Calculated properties

Formula  Symmetry  Case  Theory  Remark  Result  experiment
NiGa2S4  C2/m  -4.5% uniaxial strain along [010]  optB88-vdW+U  -  largest spin moment on one atom 1.569 μB  -
Pd5Ag3  Cmmm, #65  +0.8% uniaxial strain along [010]  HISS  -  volume 15.9 Å³ per atom  -
BaGa2S2Se2  Cccm, #66  on the lattice of BaAl2S2Se2  HSE06  -  computed smallest direct gap 3.316 eV  -
Ge3Si5  R3m  -0.8% uniaxial strain along [0001]  PET-OMAD-S (machine-learned potential)  -  volume 20.8 Å³ per atom  -
KLiMgS2  I-4m2, #119  -  LAK  -  electron effective mass 0.33 electron masses  -
NbCo2Cu  Fm-3m, #225  on the lattice of NbCo2Al  r2SCAN  -  magnetic moment 0.53 μB per atom  -
Pb6ZnSe7  I4/mmm, #139  -  PBEsol  -  volume 27.3 Å³ per atom  -
CdInSbS  Cm  -  HSE06  -  volume 30.5 Å³ per atom  -
Sn5S2Se2Te  R3m  -1.2% biaxial strain in the (10-10) plane  r2SCAN  doubtful: the cell's symmetry or starting geometry may have kept it from a lower structure  volume 27.1 Å³ per atom  -
Pb2Ge3C  Cm  at 6 GPa  MACE-MPA-0 (machine-learned potential)  -  lowest optical phonon at the zone centre (negative if imaginary) 34.50 cm⁻¹  -
TiPdSi  P-6m2, #187  -  r²SCAN+rVV10  -  volume 14.5 Å³ per atom  -
Ge6SiC  R3m  +1% uniaxial strain along [0001], other dimensions held  PBEsol  -  lowest optical phonon at the zone centre (negative if imaginary) 54.58 cm⁻¹  -
NaLiSn2F6  R3  -  HISS+SOC  doubtful  volume 16.1 Å³ per atom  -
BaSc2AgZn  I4mm, #107  -  HSE06  -  bulk modulus 38 GPa  -
AlB2N3  Imm2, #44  -1.5% uniaxial strain along [010], other dimensions held  optPBE-vdW  -  energy relative to the unstrained cell 3.613 meV/atom; uniaxial stress, positive in tension -10.22 GPa  -
zinc-blende indium nitride  -  -2.4% uniaxial strain along [111]  PBEsol on HSE06 bands+SOC  -  electron mobility at 300 K (mean over directions) 10830 cm²/(V s); electron mobility at 300 K (along the stress) 11340 cm²/(V s); electron mobility at 300 K (across the stress, on average) 10570 cm²/(V s)  unstrained InN (zincblende, F-43m): electron mobility = 220 cm²/(V s) (300 K)
SrRhGe2Si  I4mm  -  r2SCAN  -  resistivity times mean free path, ρλ (along c) 13.22 10⁻¹⁶ Ω m²  -
Rb2SeBr4I2  C2/m  -  r2SCAN  -  mean distance from the Se site to its 6 nearest neighbours 2.670 Å  -
LaGaSe2  P2_1, #4  -  PET-MAD-S 1.6 (machine-learned potential)  -  formation energy -1.53 eV per atom  -
Co2GaBiO6  R3  -  r2SCAN  not the ground state  formation energy -1.36 eV per atom  -
C16 Zr2Ni  -  +2.25% uniaxial strain along [110], other dimensions held  PET-OMat-S (machine-learned potential)  -  energy relative to the unstrained cell 3.791 meV/atom; uniaxial stress, positive in tension 2.913 GPa  -
Ba4PN  P2/m, #10  -  MACE-MPA-0 (machine-learned potential)  without LO-TO splitting  highest zone-center phonon 240 cm⁻¹  -
1T-palladium diselenide  -  -  OFR2  -  density of states within about 0.2 eV of the Fermi level 0.403 states/eV per atom; mean Fermi velocity 5.306 10⁵ m/s  -
Fr2AsCl5  I4mm  +0.75% biaxial strain in the (001) plane  r2SCAN  -  lattice constant a 7.918 Å; lattice constant c 9.497 Å; density 3.895 g/cm³; mean distance to the nearest neighbour 2.727 Å; shortest distance from Cl to its first shell of neighbours 2.210 Å; longest distance from Cl to its first shell of neighbours 2.507 Å  -
Cs2K2BeAs2  R-3m  -  PET-MAD-S 1.6 (machine-learned potential)  -  volume 38.9 Å³ per atom  -
KAsF4  C2, #5  -  QSGW  -  computed band gap 9.65 eV  -
α-calcium fluoride  -  -  PET-OMAD-S (machine-learned potential)  -  mean lattice thermal conductivity at 300 K 9.033 W/(m K); mean lattice thermal conductivity at 300 K with a single isotope of each element 9.077 W/(m K)  thermal conductivity = 9.7 W/(m K) (fluorite, 300 K)
Fe8In  I4/mmm, #139  -  PBEsol  -  magnetic moment 2.01 μB per atom  -
Fe6IrRh2Au3  C2/m, #12  -  vdW-DF-cx  doubtful: it includes the strain energy of another functional's geometry  energy of mixing from Fe2RhAu and Fe2IrAu in the P4/mmm structure -0.935 meV/atom  -
AgCuFe2O4  P-6m2  -  PET-OMat-S (machine-learned potential)  -  shear modulus (Hill average) 71.10 GPa; Young's modulus (Hill average) 180.8 GPa; elastic constant C11 261.8 GPa; elastic constant C12 48.60 GPa; elastic constant C13 47.60 GPa; elastic constant C33 392.4 GPa  -
Cd4STe3  R3m, #160  -  PBEsol  doubtful  lattice thermal conductivity along the c axis at 300 K 3.027 W/(m K)  -
In3AlP2As2  Cmm2, #35  -  evGW0@r²SCAN  -  computed band gap 1.41 eV  -